DFT results

Within r²SCAN+rVV10, PdIBr in Pc is found to have a magnetic moment per atom of 0.00 Bohr magnetons per atom.
Within PBE0, Cs14Zr7AsF39 in P3 is found to have a magnetic moment per atom of 0.00 Bohr magnetons per atom.
Within DFT (r2SCAN), LiReAl2 in I4/mmm is found to have a magnetic moment per atom of 0.00 Bohr magnetons per atom.
Within DFT (r2SCAN), Sr2PdH5 in I4mm is found to have a magnetic moment per atom of 0.00 Bohr magnetons per atom.
Within DFT (r2SCAN), LaRh2Si in Cmcm is found to have a magnetic moment per atom of 0.00 Bohr magnetons per atom.
Within DFT (r2SCAN), LaZnGeO in P4/nmm is found to have a magnetic moment per atom of 0.00 Bohr magnetons per atom.
double perovskite Sr2HoSbO6 was studied in DFT (r2SCAN) (remark: 4f moments left out), where its magnetic moment per atom equals 0.00 Bohr magnetons per atom.
KTlCl in Cmcm was studied in r²SCAN+rVV10, where its magnetic moment per atom equals 0.00 Bohr magnetons per atom.
Ra3B2Se6 in R-3c was studied in r²SCAN+rVV10, where its magnetic moment per atom equals 0.00 Bohr magnetons per atom.
Within r²SCAN+rVV10, K2HgF2 in I4/mmm is found to have a magnetic moment per atom of 0.00 Bohr magnetons per atom.
RbZr2F9 in Pnma was studied in DFT (r2SCAN), where its magnetic moment per atom equals 0.00 Bohr magnetons per atom.
Within r²SCAN+rVV10, KBeAs in P63/mmc is found to have a magnetic moment per atom of 0.00 Bohr magnetons per atom.